DFT results

## ordered Ga<sub>0.875</sub>Al<sub>0.125</sub>As [F-43m, #216], F at the As position, ordered alloy, 16e site, 1 Al + 3 Ga neighbours at a mean 2.45 Å
r2SCAN with HSE06 band edges results
remark: a further charge may be stable
highest stable charge: 2 e
lowest stable charge: 0.00 e

## orthorhombic antimony(III) selenide, Mo interstitial defect
HSE06 results
remark: a lower state may be missing; a charge may not be stable; a further charge may be stable; this method missed its lab check
highest stable charge: 6 e
lowest stable charge: -4 e

## ordered AlSb<sub>0.5</sub>As<sub>0.5</sub> [P-4m2, #115], K at the Al position, chemically ordered alloy
r2SCAN+rVV10 with HSE06 band edges results
remark: a further charge may be stable
highest stable charge: 1 e
lowest stable charge: -2 e

## rhombohedral perovskite lanthanum aluminum oxide, Mo at the Al position
DD-RSH-CAM results
highest stable charge: 3 e
lowest stable charge: -1 e

## ordered Ga<sub>0.75</sub>Al<sub>0.25</sub>P [P-43m, #215], C at the P position, chemically ordered alloy
DD-RSH-CAM results
remark: this method missed its lab check
highest stable charge: 0.00 e
lowest stable charge: -1 e

## ferroelectric lithium metaniobate [R3c, #161], Au at the Nb position
r2SCAN with HSE06 band edges results
remark: a further charge may be stable
highest stable charge: 0.00 e
lowest stable charge: -4 e

## c-boron nitride, Pt at the B position
r2SCAN with HSE06 band edges results
remark: a charge may not be stable
highest stable charge: 3 e
lowest stable charge: -3 e

## 1T-hafnium(IV) sulfide, Co interstitial defect
HSE06 results
remark: a lower state may be missing; a further charge may be stable; this method missed its lab check
highest stable charge: 2 e
lowest stable charge: 0.00 e

## Zn4SeS3 [P-43m], Pd on Zn's site, an ordered alloy
DD-RSH-CAM results
highest stable charge: 1 e
lowest stable charge: -2 e

## sphalerite-type cadmium(II) telluride, Gd at the Cd position
r2SCAN+rVV10 with HSE06 band edges results
remark: this method missed its lab check
highest stable charge: 1 e
lowest stable charge: 0.00 e

## MgZn7Se8 [F-43m], Br on Se's site, an ordered alloy, on the 16e site with 3 Zn + 1 Mg neighbours at a mean 2.47 Å
DD-RSH-CAM results
remark: this method missed its lab check
highest stable charge: 1 e
lowest stable charge: 0.00 e

## α-MoO3 [Pnma], Au on Mo's site
DD-RSH-CAM results
highest stable charge: 1 e

## monoclinic arsenic(III) selenide [P2<sub>1</sub>/c, #14], Cr interstitial defect
DD-RSH-CAM results
remark: a lower state may be missing; a further charge may be stable; this method missed its lab check
highest stable charge: 2 e

## cubic scandium(III) oxide [Ia-3, #206], Rh at the Sc position, at the 8a Wyckoff position with 6 O nearest neighbours, average distance 2.12 Å
r2SCAN with HSE06 band edges results
remark: a further charge may be stable; the carriers may be the host's own; a charge may not be stable
highest stable charge: 3 e

## ceria (cerium(IV) oxide) [Fm-3m, #225], K at the Ce position
r2SCAN with HSE06 band edges results
remark: a further charge may be stable
highest stable charge: 1 e
lowest stable charge: -3 e

## ordered Mg<sub>0.25</sub>Zn<sub>0.75</sub>Se [P-43m, #215], Br at the Se position, chemically ordered alloy
r2SCAN with HSE06 band edges results
remark: this method missed its lab check
highest stable charge: 1 e
lowest stable charge: 0.00 e

## ferroelectric lithium metatantalate [R3c, #161], Ce at the Ta position
DD-RSH-CAM results
remark: not checked against measurements
highest stable charge: 3 e
lowest stable charge: -2 e

## YAG (yttrium aluminium garnet) [Ia-3d, #230], Sr at the Al position, at the 16a Wyckoff position with 6 O nearest neighbours, average distance 1.92 Å
r2SCAN with HSE06 band edges results
remark: this method missed its lab check
highest stable charge: 1 e
lowest stable charge: -1 e